Computed values

Crystal, Space group, Method, Volume per atom [Å³ per atom]
MgO2, Pa-3, vdW-DF-C09, 10